Computed values

| Crystal | Space group | Theory | Density of states at the Fermi energy including spin-orbit interaction [per eV per atom] |
|---|---|---|---|
| ZrNi6Sn | P4/mmm | r2SCAN | 0.24 |